First-principles data

- monoclinic CrNpCl6 (C2/m): r2SCAN+U+rVV10 average Bader charge of Cr 1.64 e, average Bader charge of Np 2.15 e, average Bader charge of Cl -0.63 e
- Rh2Ir9Pt (P4/mmm): r2SCAN average atomic basin volume of rhodium from Bader analysis 12.7 Å^3, average atomic basin volume of iridium from Bader analysis 14.5 Å^3, average atomic basin volume of platinum from Bader analysis 14.6 Å^3
- tetragonal Sr6InAl (I4/mmm): r2SCAN formation energy from the elements -0.17 eV/atom
- orthorhombic RbBa2US5 (Immm): r2SCAN+rVV10 shifted to the HSE06 gap calculated blueshift of the absorption onset from the bandgap 0.29 eV, threshold energy for direct absorption of 10 per micrometer 2.96 eV, direct absorption coefficient at 589 nm 0.00 per μm, theoretical maximum power conversion efficiency of a 0.5 μm thick solar cell from direct absorption 11.3 %
- orthorhombic ZrCo6Ga6 (Immm): r2SCAN net magnetic moment μ 0.00 Bohr magnetons per atom
- tetragonal V2SbO6 (P4_2nm): r2SCAN+U dE_g/dP -7.5 meV/GPa, calculated volume deformation potential of the band gap a_V 1.74 eV, calculated a_V (lowest direct gap) 1.94 eV, d(log moment)/d(log volume) 0.27, bulk modulus (K) 232 GPa
- orthorhombic CaSbAs (Cmcm): r2SCAN+rVV10 Sb quadrupolar coupling constant C_Q (absolute value) 498 MHz, highest nuclear quadrupole resonance frequency of antimony 149 MHz, V_zz at the As nucleus 22.5 ×10²¹ V/m², η of the EFG at As 0.92, As quadrupolar coupling constant C_Q (absolute value) 169 MHz, highest nuclear quadrupole resonance frequency of arsenic 95.7 MHz
- La3Pd4Zn2 (C2/m): r2SCAN average Bader charge of La 1.42 e, average Bader charge of Pd -1.04 e, average Bader charge of Zn -0.05 e
- tetragonal Sr2IrZn7 (P-4m2): r2SCAN spectral width of the indefinite-permittivity range 0.00 eV, ⟨ε_2^inter⟩ (800–2500 nm) 44
- monoclinic ZrSnSe3 (C2/m): r2SCAN+rVV10 electron effective mass along [010] 0.36 m_0, electron effective mass perpendicular to the bc plane 0.58 m_0, electron effective mass m_e* along the c direction 1.3 m_0
- rhombohedral YSc2Au4Zn (R-3m): r2SCAN ε_2 at 3 eV excluding the intraband (Drude) term 8.5, ε_2 at 5 eV excluding the intraband (Drude) term 8.0
- monoclinic K3SbO4 (P2/c): r2SCAN shifted to the HSE06 gap a-axis refractive index at 589 nm 1.75, n (E ∥ b, λ = 589 nm) 1.76, index of refraction at 589 nm for light polarized perpendicular to the ab-plane 1.78